Simulation summary

ZrTa4 (space group I4/m) was studied in r2SCAN, where its density of states at the Fermi level with spin-orbit coupling equals 1.30 per eV per atom and its cohesive energy per atom with spin-orbit coupling (SOC) equals 7.04 eV per atom.

Within r2SCAN+rVV10, Tl₂MgGeSe₄ (space group I4̄2m) is found to have a Pugh's ratio B/G of 2.15, a speed of longitudinal sound waves of 2.86 km/s, a S-wave velocity VS of 1.53 km/s, an average sound velocity of 1.71 km/s, a ΘD of 171 K and a minimum lattice contribution to the thermal conductivity of 0.37 W m-1 K-1.

Within r2SCAN, MgNiIrZn (space group F4̄3m) is found to have an absorption cross section per unit volume of a small sphere in water from 400 to 700 nm of 20 μm²/μm³ and an absorption cross section per unit volume of a small sphere in water from 700 to 1350 nm of 4.9 μm²/μm³.

Within r2SCAN shifted to the HSE06 gap + SOC, CsNaPtBi2 (space group Cmcm) is found to have a calculated absorption onset relative to the band gap of 0.20 eV, an E_onset (direct absorption, α = 10/μm) of 1.20 eV, a direct-transition absorption coefficient α(589 nm) of 49 per μm and an ideal solar cell efficiency for a 0.5 μm thick absorber with direct absorption only of 22.2 %.